Relaxed structures from a DFT study of these cases:
- a 2-atom Re cluster on Cu(100)
- a single Re adatom on Cu(100)
- a 3-atom Re cluster on Cu(100)
- a 4-atom Re cluster on Cu(100)
- a 5-atom Re cluster on Cu(100)
- a 6-atom Re cluster on Cu(100)

They can include metastable forms and reference structures, such as a clean host or a free molecule. Learned potentials proposed many of the starting structures, and made any amorphous part.

A slab (Cu80Re5), relaxed in r2SCAN+rVV10 with the first 32 atoms held:
85
Lattice="10.0709 0 0 0 10.0709 0 0 0 25.6" pbc="T T F"
Cu 0 0 2
Cu 2.518 0 2
Cu 5.035 0 2
Cu 7.553 0 2
Cu 0 2.518 2
Cu 2.518 2.518 2
Cu 5.035 2.518 2
Cu 7.553 2.518 2
Cu 0 5.035 2
Cu 2.518 5.035 2
Cu 5.035 5.035 2
Cu 7.553 5.035 2
Cu 0 7.553 2
Cu 2.518 7.553 2
Cu 5.035 7.553 2
Cu 7.553 7.553 2
Cu 1.259 1.259 3.78
Cu 3.777 1.259 3.78
Cu 6.294 1.259 3.78
Cu 8.812 1.259 3.78
Cu 1.259 3.777 3.78
Cu 3.777 3.777 3.78
Cu 6.294 3.777 3.78
Cu 8.812 3.777 3.78
Cu 1.259 6.294 3.78
Cu 3.777 6.294 3.78
Cu 6.294 6.294 3.78
Cu 8.812 6.294 3.78
Cu 1.259 8.812 3.78
Cu 3.777 8.812 3.78
Cu 6.294 8.812 3.78
Cu 8.812 8.812 3.78
Cu 2.518 0 5.566
Cu 5.048 0 5.562
Cu 7.553 0 5.552
Cu 10.059 0 5.561
Cu 2.518 2.517 5.57
Cu 5.039 2.514 5.567
Cu 7.553 2.505 5.562
Cu 10.067 2.514 5.566
Cu -0.001 5.036 5.571
Cu 2.518 5.035 5.579
Cu 5.037 5.036 5.571
Cu 7.553 5.035 5.567
Cu 2.518 7.554 5.571
Cu 5.04 7.557 5.567
Cu 7.553 7.566 5.562
Cu 10.067 7.557 5.567
Cu 1.247 1.252 7.345
Cu 3.789 1.252 7.345
Cu 1.24 3.758 7.343
Cu 3.795 3.758 7.343
Cu 6.301 3.764 7.345
Cu 8.806 3.765 7.345
Cu 1.24 6.313 7.344
Cu 3.795 6.313 7.343
Cu 6.301 6.307 7.345
Cu 8.806 6.306 7.345
Cu 1.247 8.819 7.345
Cu 3.789 8.819 7.345
Cu 6.299 1.254 7.358
Cu 8.807 1.254 7.358
Cu 6.299 8.817 7.358
Cu 8.807 8.817 7.358
Cu 2.517 5.036 8.992
Cu 0.009 0 9.112
Cu 2.518 0 9.1
Cu 5.027 -0.001 9.112
Cu 7.553 0 9.093
Cu 2.518 2.409 9.113
Cu 7.554 2.527 9.113
Cu 5.145 5.035 9.113
Cu 7.553 5.036 9.1
Cu 9.962 5.035 9.114
Cu 7.553 7.545 9.112
Cu 2.518 7.662 9.114
Cu 5.078 2.475 9.155
Cu 10.029 2.475 9.154
Cu 5.079 7.595 9.154
Cu 10.028 7.597 9.156
Re 1.302 3.818 10.891
Re 3.733 3.82 10.89
Re 1.301 6.253 10.891
Re 3.735 6.25 10.891
Re 2.512 5.04 12.629

A slab (Cu80Re5, net moment 2.1 μB), relaxed in RPBE with the first 32 atoms held:
85
Lattice="10.3891 0 0 0 10.3891 0 0 0 26.409" pbc="T T F"
Cu 0 0 2.063
Cu 2.598 0 2.063
Cu 5.194 0 2.063
Cu 7.792 0 2.063
Cu 0 2.598 2.063
Cu 2.598 2.598 2.063
Cu 5.194 2.598 2.063
Cu 7.792 2.598 2.063
Cu 0 5.194 2.063
Cu 2.598 5.194 2.063
Cu 5.194 5.194 2.063
Cu 7.792 5.194 2.063
Cu 0 7.792 2.063
Cu 2.598 7.792 2.063
Cu 5.194 7.792 2.063
Cu 7.792 7.792 2.063
Cu 1.299 1.299 3.9
Cu 3.896 1.299 3.9
Cu 6.493 1.299 3.9
Cu 9.091 1.299 3.9
Cu 1.299 3.896 3.9
Cu 3.896 3.896 3.9
Cu 6.493 3.896 3.9
Cu 9.091 3.896 3.9
Cu 1.299 6.493 3.9
Cu 3.896 6.493 3.9
Cu 6.493 6.493 3.9
Cu 9.091 6.493 3.9
Cu 1.299 9.091 3.9
Cu 3.896 9.091 3.9
Cu 6.493 9.091 3.9
Cu 9.091 9.091 3.9
Cu 2.594 0.018 5.738
Cu 5.203 0.01 5.741
Cu 10.38 0.017 5.744
Cu 2.592 2.585 5.736
Cu 5.2 2.582 5.739
Cu 7.797 2.591 5.747
Cu 10.381 2.59 5.748
Cu 2.595 5.18 5.731
Cu 5.211 5.182 5.724
Cu 7.793 5.187 5.737
Cu 10.378 5.188 5.731
Cu 2.592 7.799 5.735
Cu 5.21 7.801 5.726
Cu 7.796 7.801 5.734
Cu 10.378 7.8 5.734
Cu 7.792 0.006 5.754
Cu 3.914 3.869 7.539
Cu 1.272 6.474 7.529
Cu 3.923 6.485 7.499
Cu 1.283 9.125 7.539
Cu 3.911 9.112 7.536
Cu 1.29 1.317 7.624
Cu 3.884 1.29 7.605
Cu 6.476 1.281 7.619
Cu 9.104 1.31 7.627
Cu 1.28 3.884 7.56
Cu 6.495 3.881 7.579
Cu 9.097 3.894 7.6
Cu 6.498 6.5 7.561
Cu 9.093 6.49 7.57
Cu 6.487 9.097 7.591
Cu 9.099 9.105 7.593
Cu 2.599 7.785 9.193
Cu 2.68 5.137 9.274
Cu 2.593 0.073 9.446
Cu 2.607 2.612 9.449
Cu 5.186 2.585 9.382
Cu 7.781 2.598 9.376
Cu 5.234 5.184 9.382
Cu 7.757 5.201 9.353
Cu 5.269 7.785 9.409
Cu 7.806 7.789 9.353
Cu 10.34 7.792 9.409
Cu 7.782 10.385 9.385
Cu 10.379 0.022 9.469
Cu 10.374 2.628 9.516
Cu 10.286 5.212 9.455
Cu 5.158 10.354 9.498
Re 1.333 4.131 11.199
Re 1.52 6.494 11.232
Re 3.881 6.498 11.229
Re 1.338 8.979 11.238
Re 3.68 8.838 11.284

A slab (Cu80Re5, net moment 0.7 μB), relaxed in PBEsol with the first 32 atoms held:
85
Lattice="10.08 0 0 0 10.08 0 0 0 25.623" pbc="T T F"
Cu 0 0 2.002
Cu 2.52 0 2.002
Cu 5.04 0 2.002
Cu 7.56 0 2.002
Cu 0 2.52 2.002
Cu 2.52 2.52 2.002
Cu 5.04 2.52 2.002
Cu 7.56 2.52 2.002
Cu 0 5.04 2.002
Cu 2.52 5.04 2.002
Cu 5.04 5.04 2.002
Cu 7.56 5.04 2.002
Cu 0 7.56 2.002
Cu 2.52 7.56 2.002
Cu 5.04 7.56 2.002
Cu 7.56 7.56 2.002
Cu 1.26 1.26 3.783
Cu 3.78 1.26 3.783
Cu 6.3 1.26 3.783
Cu 8.82 1.26 3.783
Cu 1.26 3.78 3.783
Cu 3.78 3.78 3.783
Cu 6.3 3.78 3.783
Cu 8.82 3.78 3.783
Cu 1.26 6.3 3.783
Cu 3.78 6.3 3.783
Cu 6.3 6.3 3.783
Cu 8.82 6.3 3.783
Cu 1.26 8.82 3.783
Cu 3.78 8.82 3.783
Cu 6.3 8.82 3.783
Cu 8.82 8.82 3.783
Cu 2.517 0.013 5.57
Cu 5.048 0.007 5.569
Cu 7.561 0.003 5.579
Cu 10.075 0.015 5.574
Cu 2.514 2.511 5.566
Cu 5.046 2.505 5.566
Cu 7.565 2.515 5.573
Cu 10.072 2.516 5.575
Cu 2.514 5.028 5.567
Cu 5.054 5.028 5.555
Cu 7.56 5.032 5.566
Cu 10.07 5.035 5.562
Cu 2.513 7.569 5.57
Cu 5.053 7.568 5.558
Cu 7.564 7.567 5.565
Cu 10.07 7.57 5.566
Cu 1.234 3.769 7.344
Cu 3.799 3.753 7.314
Cu 1.227 6.289 7.314
Cu 3.807 6.295 7.284
Cu 6.305 6.3 7.338
Cu 8.815 6.295 7.347
Cu 3.799 8.841 7.323
Cu 1.244 8.855 7.335
Cu 6.294 1.243 7.385
Cu 1.254 1.28 7.388
Cu 3.78 1.252 7.369
Cu 8.829 1.275 7.389
Cu 6.304 3.762 7.354
Cu 8.82 3.779 7.375
Cu 6.298 8.824 7.366
Cu 8.825 8.837 7.365
Cu 2.525 7.552 8.947
Cu 2.585 4.995 8.992
Cu 5.042 2.498 9.109
Cu 7.557 2.519 9.106
Cu 5.073 5.01 9.106
Cu 7.518 5.045 9.094
Cu 5.123 7.543 9.132
Cu 7.573 7.555 9.087
Cu 10.016 7.563 9.13
Cu 7.554 10.074 9.114
Cu 10.056 0.046 9.179
Cu 2.531 0.087 9.157
Cu 2.547 2.529 9.157
Cu 10.066 2.538 9.23
Cu 9.961 5.051 9.187
Cu 5.027 10.051 9.209
Re 1.323 3.984 10.85
Re 1.427 6.308 10.949
Re 3.768 6.282 10.915
Re 3.612 8.6 10.949
Re 1.287 8.754 10.888

A slab (Cu80Re5), relaxed in RPBE with the first 32 atoms held:
85
Lattice="10.3891 0 0 0 10.3891 0 0 0 26.409" pbc="T T F"
Cu 0 0 2.063
Cu 2.598 0 2.063
Cu 5.194 0 2.063
Cu 7.792 0 2.063
Cu 0 2.598 2.063
Cu 2.598 2.598 2.063
Cu 5.194 2.598 2.063
Cu 7.792 2.598 2.063
Cu 0 5.194 2.063
Cu 2.598 5.194 2.063
Cu 5.194 5.194 2.063
Cu 7.792 5.194 2.063
Cu 0 7.792 2.063
Cu 2.598 7.792 2.063
Cu 5.194 7.792 2.063
Cu 7.792 7.792 2.063
Cu 1.299 1.299 3.9
Cu 3.896 1.299 3.9
Cu 6.493 1.299 3.9
Cu 9.091 1.299 3.9
Cu 1.299 3.896 3.9
Cu 3.896 3.896 3.9
Cu 6.493 3.896 3.9
Cu 9.091 3.896 3.9
Cu 1.299 6.493 3.9
Cu 3.896 6.493 3.9
Cu 6.493 6.493 3.9
Cu 9.091 6.493 3.9
Cu 1.299 9.091 3.9
Cu 3.896 9.091 3.9
Cu 6.493 9.091 3.9
Cu 9.091 9.091 3.9
Cu 2.598 0 5.737
Cu 5.208 0 5.734
Cu 7.792 0 5.728
Cu 10.376 0 5.734
Cu 2.598 2.597 5.74
Cu 5.198 2.594 5.739
Cu 7.792 2.585 5.734
Cu 10.386 2.594 5.739
Cu -0.001 5.195 5.74
Cu 2.597 5.195 5.749
Cu 5.196 5.195 5.741
Cu 7.792 5.195 5.737
Cu 2.597 7.793 5.74
Cu 5.198 7.795 5.739
Cu 7.792 7.805 5.734
Cu 10.386 7.795 5.739
Cu 1.288 1.297 7.569
Cu 3.907 1.297 7.569
Cu 6.495 1.298 7.584
Cu 9.089 1.298 7.584
Cu 1.281 3.878 7.566
Cu 3.914 3.878 7.566
Cu 6.495 3.885 7.57
Cu 9.089 3.885 7.569
Cu 1.281 6.511 7.566
Cu 3.914 6.511 7.566
Cu 6.495 6.505 7.57
Cu 9.089 6.505 7.57
Cu 1.287 9.093 7.569
Cu 3.907 9.093 7.569
Cu 6.495 9.092 7.584
Cu 9.089 9.092 7.584
Cu 2.597 5.195 9.257
Cu 0.007 0 9.375
Cu 2.597 0 9.351
Cu 5.187 0 9.375
Cu 7.792 0 9.357
Cu 2.598 2.479 9.405
Cu 5.234 2.558 9.445
Cu 7.792 2.605 9.375
Cu 10.35 2.559 9.445
Cu 5.313 5.194 9.405
Cu 7.792 5.195 9.351
Cu 10.271 5.195 9.405
Cu 5.234 7.831 9.445
Cu 7.792 7.785 9.375
Cu 10.35 7.831 9.445
Cu 2.598 7.91 9.405
Re 1.369 3.966 11.184
Re 3.826 3.966 11.184
Re 1.369 6.423 11.184
Re 3.827 6.423 11.184
Re 2.595 5.196 12.933

A slab (Cu80Re5), relaxed in PBEsol with the first 32 atoms held:
85
Lattice="10.08 0 0 0 10.08 0 0 0 25.623" pbc="T T F"
Cu 0 0 2.002
Cu 2.52 0 2.002
Cu 5.04 0 2.002
Cu 7.56 0 2.002
Cu 0 2.52 2.002
Cu 2.52 2.52 2.002
Cu 5.04 2.52 2.002
Cu 7.56 2.52 2.002
Cu 0 5.04 2.002
Cu 2.52 5.04 2.002
Cu 5.04 5.04 2.002
Cu 7.56 5.04 2.002
Cu 0 7.56 2.002
Cu 2.52 7.56 2.002
Cu 5.04 7.56 2.002
Cu 7.56 7.56 2.002
Cu 1.26 1.26 3.783
Cu 3.78 1.26 3.783
Cu 6.3 1.26 3.783
Cu 8.82 1.26 3.783
Cu 1.26 3.78 3.783
Cu 3.78 3.78 3.783
Cu 6.3 3.78 3.783
Cu 8.82 3.78 3.783
Cu 1.26 6.3 3.783
Cu 3.78 6.3 3.783
Cu 6.3 6.3 3.783
Cu 8.82 6.3 3.783
Cu 1.26 8.82 3.783
Cu 3.78 8.82 3.783
Cu 6.3 8.82 3.783
Cu 8.82 8.82 3.783
Cu 2.52 0 5.568
Cu 5.052 0 5.563
Cu 7.56 0 5.557
Cu 10.068 0 5.563
Cu 2.52 2.521 5.573
Cu 5.042 2.518 5.57
Cu 7.56 2.508 5.563
Cu 10.078 2.518 5.57
Cu 0.001 5.04 5.573
Cu 2.52 5.04 5.584
Cu 5.039 5.04 5.573
Cu 7.56 5.04 5.569
Cu 2.52 7.559 5.573
Cu 5.042 7.562 5.57
Cu 7.56 7.572 5.563
Cu 10.078 7.562 5.57
Cu 1.248 1.255 7.345
Cu 3.792 1.255 7.345
Cu 6.305 3.768 7.345
Cu 8.815 3.768 7.345
Cu 6.305 6.312 7.345
Cu 8.815 6.312 7.345
Cu 1.248 8.825 7.345
Cu 3.792 8.825 7.345
Cu 6.304 1.256 7.357
Cu 8.816 1.256 7.357
Cu 1.243 3.763 7.353
Cu 3.797 3.763 7.353
Cu 1.243 6.317 7.353
Cu 3.797 6.317 7.353
Cu 6.304 8.824 7.357
Cu 8.816 8.824 7.357
Cu 2.52 5.04 9.009
Cu 0.007 0 9.107
Cu 2.52 0 9.089
Cu 5.033 0 9.107
Cu 7.56 0 9.09
Cu 2.52 2.402 9.123
Cu 7.56 2.527 9.107
Cu 5.158 5.04 9.123
Cu 7.56 5.04 9.089
Cu 9.962 5.04 9.123
Cu 7.56 7.553 9.107
Cu 2.52 7.678 9.123
Cu 5.086 2.474 9.157
Cu 10.034 2.474 9.157
Cu 5.086 7.606 9.157
Cu 10.034 7.606 9.157
Re 1.302 3.821 10.877
Re 3.738 3.822 10.877
Re 1.302 6.258 10.877
Re 3.739 6.258 10.877
Re 2.518 5.042 12.602

A slab (Cu80Re6, net moment 0.3 μB), relaxed in r2SCAN+rVV10 with the first 32 atoms held:
86
Lattice="10.0709 0 0 0 10.0709 0 0 0 25.6" pbc="T T F"
Cu 0 0 2
Cu 2.518 0 2
Cu 5.035 0 2
Cu 7.553 0 2
Cu 0 2.518 2
Cu 2.518 2.518 2
Cu 5.035 2.518 2
Cu 7.553 2.518 2
Cu 0 5.035 2
Cu 2.518 5.035 2
Cu 5.035 5.035 2
Cu 7.553 5.035 2
Cu 0 7.553 2
Cu 2.518 7.553 2
Cu 5.035 7.553 2
Cu 7.553 7.553 2
Cu 1.259 1.259 3.78
Cu 3.777 1.259 3.78
Cu 6.294 1.259 3.78
Cu 8.812 1.259 3.78
Cu 1.259 3.777 3.78
Cu 3.777 3.777 3.78
Cu 6.294 3.777 3.78
Cu 8.812 3.777 3.78
Cu 1.259 6.294 3.78
Cu 3.777 6.294 3.78
Cu 6.294 6.294 3.78
Cu 8.812 6.294 3.78
Cu 1.259 8.812 3.78
Cu 3.777 8.812 3.78
Cu 6.294 8.812 3.78
Cu 8.812 8.812 3.78
Cu 2.51 0.012 5.559
Cu 5.041 0.013 5.566
Cu 7.551 0.004 5.574
Cu 10.052 0.011 5.571
Cu 2.51 2.506 5.559
Cu 5.041 2.505 5.566
Cu 7.551 2.514 5.574
Cu 10.052 2.507 5.571
Cu 2.524 5.027 5.563
Cu 5.057 5.026 5.558
Cu 7.559 5.03 5.565
Cu 10.06 5.028 5.557
Cu 2.524 7.562 5.563
Cu 5.057 7.563 5.558
Cu 7.559 7.559 5.565
Cu 10.06 7.561 5.557
Cu 3.798 3.744 7.31
Cu 1.238 3.754 7.316
Cu 1.24 6.294 7.285
Cu 3.833 6.294 7.291
Cu 1.238 8.835 7.316
Cu 3.798 8.845 7.309
Cu 1.23 1.259 7.366
Cu 3.757 1.259 7.364
Cu 6.255 1.259 7.399
Cu 8.79 1.259 7.393
Cu 6.303 3.754 7.354
Cu 8.815 3.771 7.375
Cu 6.316 6.295 7.35
Cu 8.822 6.294 7.351
Cu 6.303 8.834 7.354
Cu 8.815 8.818 7.375
Cu 2.544 5.023 8.934
Cu 2.544 7.566 8.933
Cu 2.482 0.043 9.13
Cu 7.515 -0.001 9.121
Cu 2.482 2.475 9.13
Cu 7.515 2.518 9.121
Cu 5.126 4.981 9.108
Cu 7.579 5.039 9.102
Cu 10.05 5.052 9.142
Cu 7.579 7.55 9.102
Cu 10.05 7.537 9.142
Cu 5.126 7.608 9.108
Cu 4.98 0.013 9.213
Cu 10.035 0.002 9.179
Cu 4.98 2.505 9.213
Cu 10.035 2.516 9.179
Re 3.945 6.295 10.875
Re 1.249 3.887 10.999
Re 3.554 3.884 11.011
Re 1.613 6.294 10.956
Re 1.249 8.702 10.999
Re 3.553 8.705 11.011

A slab (Cu80Re6, net moment 2.8 μB), relaxed in r2SCAN+rVV10 with the first 32 atoms held:
86
Lattice="10.0709 0 0 0 10.0709 0 0 0 25.6" pbc="T T F"
Cu 0 0 2
Cu 2.518 0 2
Cu 5.035 0 2
Cu 7.553 0 2
Cu 0 2.518 2
Cu 2.518 2.518 2
Cu 5.035 2.518 2
Cu 7.553 2.518 2
Cu 0 5.035 2
Cu 2.518 5.035 2
Cu 5.035 5.035 2
Cu 7.553 5.035 2
Cu 0 7.553 2
Cu 2.518 7.553 2
Cu 5.035 7.553 2
Cu 7.553 7.553 2
Cu 1.259 1.259 3.78
Cu 3.777 1.259 3.78
Cu 6.294 1.259 3.78
Cu 8.812 1.259 3.78
Cu 1.259 3.777 3.78
Cu 3.777 3.777 3.78
Cu 6.294 3.777 3.78
Cu 8.812 3.777 3.78
Cu 1.259 6.294 3.78
Cu 3.777 6.294 3.78
Cu 6.294 6.294 3.78
Cu 8.812 6.294 3.78
Cu 1.259 8.812 3.78
Cu 3.777 8.812 3.78
Cu 6.294 8.812 3.78
Cu 8.812 8.812 3.78
Cu 0.006 2.518 5.568
Cu 2.516 2.518 5.571
Cu 5.03 2.518 5.572
Cu 7.553 2.518 5.58
Cu 0.009 5.04 5.562
Cu 2.518 5.042 5.568
Cu 5.025 5.04 5.563
Cu 7.554 5.038 5.567
Cu 0.015 7.553 5.56
Cu 2.517 7.553 5.553
Cu 5.023 7.553 5.562
Cu 7.554 7.553 5.559
Cu 0.009 10.066 5.561
Cu 2.518 10.064 5.568
Cu 5.025 10.066 5.563
Cu 7.554 10.069 5.566
Cu 6.271 1.234 7.33
Cu 8.838 1.237 7.332
Cu 6.271 3.802 7.33
Cu 8.838 3.799 7.332
Cu 6.28 6.306 7.335
Cu 8.829 6.307 7.334
Cu 6.28 8.8 7.335
Cu 8.829 8.799 7.334
Cu 1.26 1.251 7.359
Cu 3.773 1.253 7.36
Cu 1.26 3.784 7.359
Cu 3.773 3.782 7.36
Cu 1.263 6.296 7.362
Cu 3.77 6.297 7.361
Cu 1.263 8.81 7.362
Cu 3.77 8.81 7.361
Cu 7.545 2.518 8.939
Cu 2.512 0.006 9.112
Cu 0.086 2.518 9.137
Cu 2.522 2.518 9.105
Cu 4.969 2.518 9.133
Cu 2.512 5.03 9.112
Cu 7.553 5.151 9.079
Cu 2.521 7.553 9.093
Cu 5.043 7.553 9.11
Cu 7.554 7.553 9.094
Cu 10.069 7.553 9.109
Cu 7.553 9.955 9.078
Cu 0.022 5.071 9.159
Cu 5.005 5.075 9.154
Cu 0.022 10.035 9.159
Cu 5.005 10.032 9.154
Re 6.32 1.231 10.921
Re 8.699 1.278 10.89
Re 6.32 3.804 10.921
Re 8.699 3.757 10.89
Re 5.704 2.518 12.832
Re 8.033 2.518 12.916

A slab (Cu80Re6, net moment 0.2 μB), relaxed in RPBE with the first 32 atoms held:
86
Lattice="10.3891 0 0 0 10.3891 0 0 0 26.409" pbc="T T F"
Cu 0 0 2.063
Cu 2.598 0 2.063
Cu 5.194 0 2.063
Cu 7.792 0 2.063
Cu 0 2.598 2.063
Cu 2.598 2.598 2.063
Cu 5.194 2.598 2.063
Cu 7.792 2.598 2.063
Cu 0 5.194 2.063
Cu 2.598 5.194 2.063
Cu 5.194 5.194 2.063
Cu 7.792 5.194 2.063
Cu 0 7.792 2.063
Cu 2.598 7.792 2.063
Cu 5.194 7.792 2.063
Cu 7.792 7.792 2.063
Cu 1.299 1.299 3.9
Cu 3.896 1.299 3.9
Cu 6.493 1.299 3.9
Cu 9.091 1.299 3.9
Cu 1.299 3.896 3.9
Cu 3.896 3.896 3.9
Cu 6.493 3.896 3.9
Cu 9.091 3.896 3.9
Cu 1.299 6.493 3.9
Cu 3.896 6.493 3.9
Cu 6.493 6.493 3.9
Cu 9.091 6.493 3.9
Cu 1.299 9.091 3.9
Cu 3.896 9.091 3.9
Cu 6.493 9.091 3.9
Cu 9.091 9.091 3.9
Cu 2.59 0.016 5.731
Cu 5.202 0.016 5.741
Cu 10.37 0.014 5.746
Cu 2.59 2.582 5.731
Cu 5.202 2.581 5.741
Cu 10.37 2.583 5.746
Cu 2.604 5.183 5.73
Cu 5.218 5.184 5.729
Cu 7.798 5.188 5.739
Cu 10.376 5.186 5.728
Cu 2.604 7.803 5.729
Cu 5.218 7.803 5.729
Cu 7.798 7.799 5.739
Cu 10.376 7.8 5.728
Cu 7.79 0.007 5.752
Cu 7.79 2.591 5.752
Cu 1.28 3.872 7.53
Cu 3.918 3.861 7.526
Cu 1.285 6.494 7.501
Cu 3.949 6.493 7.507
Cu 1.28 9.115 7.53
Cu 3.918 9.125 7.526
Cu 1.272 1.299 7.609
Cu 3.869 1.299 7.605
Cu 6.442 1.299 7.64
Cu 9.077 1.299 7.636
Cu 6.497 3.874 7.584
Cu 9.099 3.888 7.603
Cu 6.509 6.493 7.577
Cu 9.107 6.493 7.578
Cu 6.497 9.113 7.584
Cu 9.099 9.099 7.603
Cu 2.623 5.173 9.195
Cu 2.623 7.813 9.195
Cu 2.559 0.038 9.43
Cu 2.559 2.56 9.43
Cu 7.751 2.599 9.39
Cu 5.284 5.14 9.392
Cu 7.819 5.197 9.362
Cu 10.375 5.212 9.421
Cu 5.284 7.846 9.392
Cu 7.819 7.789 9.362
Cu 10.375 7.775 9.421
Cu 7.752 10.388 9.39
Cu 5.123 0.004 9.513
Cu 5.123 2.593 9.513
Cu 10.363 2.611 9.477
Cu 10.364 10.376 9.477
Re 4.029 6.493 11.156
Re 1.319 4.068 11.319
Re 3.635 4.062 11.32
Re 1.677 6.493 11.25
Re 1.319 8.919 11.319
Re 3.634 8.924 11.32

A slab (Cu80Re6), relaxed in PBEsol with the first 32 atoms held:
86
Lattice="10.08 0 0 0 10.08 0 0 0 25.623" pbc="T T F"
Cu 0 0 2.002
Cu 2.52 0 2.002
Cu 5.04 0 2.002
Cu 7.56 0 2.002
Cu 0 2.52 2.002
Cu 2.52 2.52 2.002
Cu 5.04 2.52 2.002
Cu 7.56 2.52 2.002
Cu 0 5.04 2.002
Cu 2.52 5.04 2.002
Cu 5.04 5.04 2.002
Cu 7.56 5.04 2.002
Cu 0 7.56 2.002
Cu 2.52 7.56 2.002
Cu 5.04 7.56 2.002
Cu 7.56 7.56 2.002
Cu 1.26 1.26 3.783
Cu 3.78 1.26 3.783
Cu 6.3 1.26 3.783
Cu 8.82 1.26 3.783
Cu 1.26 3.78 3.783
Cu 3.78 3.78 3.783
Cu 6.3 3.78 3.783
Cu 8.82 3.78 3.783
Cu 1.26 6.3 3.783
Cu 3.78 6.3 3.783
Cu 6.3 6.3 3.783
Cu 8.82 6.3 3.783
Cu 1.26 8.82 3.783
Cu 3.78 8.82 3.783
Cu 6.3 8.82 3.783
Cu 8.82 8.82 3.783
Cu 2.513 0.011 5.563
Cu 5.046 0.013 5.568
Cu 7.558 0.004 5.577
Cu 10.062 0.011 5.573
Cu 2.513 2.509 5.563
Cu 5.046 2.507 5.568
Cu 7.558 2.516 5.577
Cu 10.062 2.509 5.573
Cu 2.526 5.031 5.566
Cu 5.06 5.032 5.562
Cu 7.565 5.035 5.569
Cu 10.069 5.034 5.56
Cu 2.526 7.569 5.566
Cu 5.06 7.568 5.561
Cu 7.565 7.565 5.569
Cu 10.069 7.566 5.56
Cu 3.803 3.748 7.313
Cu 1.237 3.758 7.317
Cu 1.245 6.3 7.295
Cu 3.83 6.3 7.302
Cu 1.237 8.842 7.317
Cu 3.803 8.852 7.313
Cu 1.23 1.26 7.37
Cu 3.765 1.26 7.368
Cu 6.263 1.26 7.399
Cu 8.8 1.26 7.396
Cu 6.307 3.758 7.357
Cu 8.824 3.773 7.377
Cu 6.318 6.3 7.353
Cu 8.831 6.3 7.353
Cu 6.307 8.842 7.357
Cu 8.824 8.827 7.377
Cu 2.541 5.019 8.952
Cu 2.541 7.582 8.952
Cu 2.488 0.048 9.129
Cu 7.524 0 9.12
Cu 2.488 2.472 9.13
Cu 7.524 2.521 9.12
Cu 5.133 4.986 9.117
Cu 7.583 5.043 9.098
Cu 5.133 7.614 9.117
Cu 7.583 7.557 9.098
Cu 4.994 0.016 9.221
Cu 10.043 0.003 9.186
Cu 4.994 2.504 9.221
Cu 10.043 2.517 9.186
Cu 10.052 5.057 9.15
Cu 10.052 7.543 9.15
Re 3.939 6.3 10.874
Re 1.272 3.899 10.971
Re 3.567 3.897 10.977
Re 1.604 6.3 10.972
Re 1.272 8.702 10.971
Re 3.567 8.703 10.977

A slab (Cu80Re6, net moment 2.1 μB), relaxed in RPBE with the first 32 atoms held:
86
Lattice="10.3891 0 0 0 10.3891 0 0 0 26.409" pbc="T T F"
Cu 0 0 2.063
Cu 2.598 0 2.063
Cu 5.194 0 2.063
Cu 7.792 0 2.063
Cu 0 2.598 2.063
Cu 2.598 2.598 2.063
Cu 5.194 2.598 2.063
Cu 7.792 2.598 2.063
Cu 0 5.194 2.063
Cu 2.598 5.194 2.063
Cu 5.194 5.194 2.063
Cu 7.792 5.194 2.063
Cu 0 7.792 2.063
Cu 2.598 7.792 2.063
Cu 5.194 7.792 2.063
Cu 7.792 7.792 2.063
Cu 1.299 1.299 3.9
Cu 3.896 1.299 3.9
Cu 6.493 1.299 3.9
Cu 9.091 1.299 3.9
Cu 1.299 3.896 3.9
Cu 3.896 3.896 3.9
Cu 6.493 3.896 3.9
Cu 9.091 3.896 3.9
Cu 1.299 6.493 3.9
Cu 3.896 6.493 3.9
Cu 6.493 6.493 3.9
Cu 9.091 6.493 3.9
Cu 1.299 9.091 3.9
Cu 3.896 9.091 3.9
Cu 6.493 9.091 3.9
Cu 9.091 9.091 3.9
Cu 0.007 2.598 5.739
Cu 2.595 2.598 5.744
Cu 5.187 2.598 5.742
Cu 7.792 2.598 5.747
Cu 0.011 5.199 5.734
Cu 2.598 5.202 5.742
Cu 5.182 5.202 5.733
Cu 7.793 5.199 5.735
Cu 0.016 7.792 5.732
Cu 2.599 7.792 5.728
Cu 5.181 7.792 5.736
Cu 7.791 7.792 5.729
Cu 0.011 10.385 5.733
Cu 2.598 10.382 5.742
Cu 5.182 10.382 5.733
Cu 7.793 10.385 5.735
Cu 6.47 1.27 7.543
Cu 6.47 3.925 7.543
Cu 1.295 1.292 7.587
Cu 3.898 1.294 7.589
Cu 9.114 1.276 7.552
Cu 1.295 3.902 7.587
Cu 3.899 3.901 7.59
Cu 9.114 3.919 7.552
Cu 1.302 6.492 7.587
Cu 3.896 6.489 7.593
Cu 6.479 6.501 7.561
Cu 9.106 6.503 7.556
Cu 1.302 9.092 7.587
Cu 3.896 9.095 7.592
Cu 6.479 9.083 7.561
Cu 9.106 9.081 7.556
Cu 7.773 2.597 9.19
Cu 7.794 7.792 9.348
Cu 2.592 0.004 9.375
Cu 0.081 2.597 9.426
Cu 2.603 2.597 9.363
Cu 5.136 2.597 9.422
Cu 0.012 5.225 9.443
Cu 2.592 5.191 9.375
Cu 7.792 5.318 9.365
Cu -0.001 7.792 9.37
Cu 2.602 7.792 9.356
Cu 5.204 7.792 9.374
Cu 7.792 10.266 9.364
Cu 0.012 10.359 9.443
Cu 5.18 5.218 9.453
Cu 5.18 10.366 9.453
Re 6.56 1.3 11.235
Re 8.951 1.335 11.184
Re 6.561 3.895 11.235
Re 8.951 3.859 11.184
Re 6.002 2.597 13.195
Re 8.347 2.597 13.232
